Q: What does DFT-r2SCAN give for PbCdSn3Te5 (Cm) (remark: doubtful: the cell and its end members may not have kept one structure)?
A: The enthalpy of mixing ΔH$_{mix}$ from the I4/m end members PbSn$_4$Te$_5$ and PbCd$_4$Te$_5$ is 3.473 meV atom⁻¹.

Q: What does DFT-r2SCAN give for SnCd$_3$PbTe$_5$ (Cm) (remark: doubtful: the cell and its end members may not have kept one structure)?
A: The enthalpy of mixing ΔH$_{mix}$ from the I4/m end members PbSn$_4$Te$_5$ and PbCd$_4$Te$_5$ is -0.111 meV atom⁻¹.

Task: estimate the PET-OMat-S (machine-learned potential) result for Sn$_2$Cd$_2$PbTe$_5$ (Cm) (remark: doubtful: the cell and its end members may not have kept one structure).
Answer: enthalpy of mixing ΔH$_{mix}$ from the I4/m end members PbSn$_4$Te$_5$ and PbCd$_4$Te$_5$ -0.889 meV atom⁻¹